Formula & Space group & Functional & Mean distance from the Bi site to its 10 nearest neighbours [Å] \\
\hline
Bi2Au3Pd2Si3 & P2/m & PBEsol & 3.131 \\